Computed values

| crystal | symmetry | case | functional | remark | result |
|---|---|---|---|---|---|
| unbroken Hf-O bond near the interface between amorphous HfO₂ and a single MoS₂ layer | - | 2.1 Å into the amorphous HfO2 from interface 1, total charge 0, reaction: Hf-O + HF → Hf-F + H-O | HISS | one path at one site in one model; the start was held apart, and is no minimum; not checked against measurements | reaction energy (final less initial state) -1.41 eV |
| anatase TiO2 | I41/amd | Bi on Ti's site, net spin 0 μB at charge +1 and 1 μB at charge 0 | DD-r2SCAN | one charge is never the lowest (negative U) | transition level above valence band (+1/0) 3.09 eV; transition level below conduction band (+1/0) 0.88 eV |
| amorphous mixed oxide of indium, gallium and zinc in the atomic proportions 1:3:6 | - | O atom (bonded to 2 Ga and 1 Zn; 3.68 Å from the defect) at interstitial H (charge +1; as a hydroxyl; nearest metals Zn at 2.4 Å, Zn at 2.4 Å, Zn at 2.5 Å, In at 2.8 Å and Ga at 2.8 Å) | HSE06 on r2SCAN geometries | such values missed their lab check; a learned potential made the glass; includes a lasting rearrangement of the glass | quadrupole coupling C_Q of ¹⁷O 4.55 MHz |
| hydroxylated (0001) slab of wurtzite ZnO (bridging OH: 5.6 nm⁻²) | - | Si atom (in SiH3; bonded to 3 H, and to O of the surface) of reacted SiH4 (split into SiH3 (on O) and H (on Zn)), 0.92 nm⁻² coverage | HSE06 ΔSCF on r2SCAN+rVV10 geometries | not checked against measurements; the slab has an unscreened polarization field; other products may be lower | core-level Si 2p3/2 binding-energy shift (relative to Si bonded to 4 H in gaseous SiH4) -3.24 eV |
| the reaction Al(MeCp)(CH3)2* → Al(MeCp)(CH3)* + CH3* on Al-terminated D023-ZrAl3(110) | - | - | optB88-vdW//rev-vdW-DF2 | this method puts whole depositions too far uphill | reaction energy (each species adsorbed separately) -0.11 eV |
| reaction Ir(hfac)(CO)* → Ir(hfac)* + CO* on Ir(100) | - | hfac: hexafluoroacetylacetonate | RPBE//rev-vdW-DF2 | this method puts whole depositions too far uphill; a bond is so stretched that an adsorbate may be little more than its pieces | reaction energy (each species adsorbed separately) 0.12 eV |
| an O vacancy with added N near the interface of amorphous Al2O3 on bixbyite In2O3(001) | - | 2.4 Å into the bixbyite In2O3 from interface 1 | HSE | one site in one model; the defect moves or rebonds away from this site; includes a wider rearrangement of the stack; an unsure charge correction; not checked against measurements | passivation reaction energy (negative if exothermic) exchanging atoms with N2 molecules (Fermi level at mid-gap of bixbyite In2O3) 1.85 eV; passivation reaction energy (negative if exothermic) from NH3, releasing 3/2 H2 (Fermi level at mid-gap of bixbyite In2O3) 2.96 eV |
| β-Si₃N₄(0001) surface with 6.0 OH and 6.0 NH groups per nm² | - | etch step (*N)2(*NH)SiF + HF(g) + NH3(g) → (*N)2SiF2···*NH2 + NH3(g) (HF adding across the Si-N back bond (to *NH), with NH3 as the proton's relay), cell area 1.50 nm² | ωB97M-V//r2SCAN+rVV10 | r2SCAN+rVV10 missed its lab check on barriers; a lower path may exist; the surface is metastable, as it has a lower form | activation barrier (from the adsorbed state) 1.72 eV; transition-state energy (relative to the separated reactants) 0.40 eV; reverse barrier (from the adsorbed products) 0.84 eV; overall barrier (largest rise from any state to a later one, desorption included) 1.72 eV |
| (112̄0) face of 4H-SiC, initially bare, after uptake of 7.5 Cl per square nanometre | - | removal of one surface atom as SiCl(g), cell area 1.07 nm² | r2SCAN+rVV10 | not checked against measurements; an upper bound | removal energy (at the easiest site found, with any ligands taken from the surface) 4.71 eV |
| interstitial H near the SiO₂/4H-SiC interfaces on both polar faces (model 3) | - | 1.4 Å into the amorphous SiO₂ from interface 1, the Si face, (0001), of 4H-SiC against SiO₂, bonded to 1 C at charge +1, bonded to 1 C at charge -1 | HSE | one site in one model; its rebonding leaves an atom further out short of a bond; this method missed its lab check | vertical level above valence band of 4H-SiC (charge 0 to +1) 0.85 eV; relaxation energy after the vertical transition (charge 0 to +1) 0.89 eV; mass-weighted displacement ΔQ between the charge states (+1/0) 1.9 amu^½ Å |
| amorphous mixed oxide of indium, gallium and zinc in the atomic proportions 2:1:3 | - | Ga atom (bonded to 4 O; 3.54 Å from the defect) at an O vacancy (charge 0; the missing O was bonded to 1 Ga and 2 Zn; nearest metals Ga at 1.4 Å, Zn at 1.5 Å, Zn at 2.1 Å, Zn at 3.1 Å and In at 3.5 Å) | HSE06 on r2SCAN geometries | such values missed their lab check; a learned potential made the glass | quadrupole coupling C_Q of ⁷¹Ga 7.4 MHz |
| HfZrO4 | Pc | La on Zr's site next to Sr on Hf's site, polar orthorhombic phase, Hf and Zr in alternate (001) planes, charge -1 | r²SCAN | - | Bader charge of O (one atom 1.7 Å from the defect's centre) -0.76 e; Bader charge of O (one atom 1.9 Å from the defect's centre) -1.34 e; Bader charge of O (one atom 2.3 Å from the defect's centre) -1.30 e; Bader charge of O (one atom 2.8 Å from the defect's centre) -1.33 e; Bader charge of O (mean over 2 atoms 3.0 Å from the defect's centre) -1.31 e; Bader charge of O (one atom 3.1 Å from the defect's centre) -0.74 e |